Calculated properties

crystal	space group	functional	result
Fe5V3O12	R3	r²SCAN+U	largest atomic magnetic moment 3.90 μB; volume magnetization μ$_{0M}$ 0.52 T
Cu2AlBS4	I-4	r2SCAN	ρ$_{calc}$ 3.77 g/cm^3; E$_{coh}$ per atom 4.37 eV per atom
Ba$_{2}$PdTeO$_{6}$	Fm$\bar{3}$m	r2SCAN	formation energy -1.91 eV per atom
Cs$_{2}$OsO$_{4}$	P6$_{3}$/mcm	r2SCAN	cell volume per atom 20.3 Å^3/atom